{"formula": "decomposition of Si2H6* to SiH3SiH2* + H* over silicon-terminated Mo3Si(110) with preadsorbed oxygen (17.0 atoms/nm²)", "case": "cell cross-section 1.35 nm^2", "xc": "rev-vdW-DF2", "remark": "the layer has a lower arrangement that the search missed; the barrier may be too high, as the path starts above the reactants' lowest state; the surface itself rearranges; counts from the reactant's rearranged layer; the top may be too high, as its layer is in a higher form than the reactant's; the search may have missed a lower arrangement of the layer; may include a further rebuilding of the surface", "r(Si···H) of the scissile bond in the transition structure [Å]": 2.95, "absolute value of the transition-state imaginary frequency, frozen slab [cm-1]": 627, "net charge on the adsorbate at the saddle point (Bader partitioning) [e]": -0.08, "ΔZPE‡ (forward) [eV]": -0.06}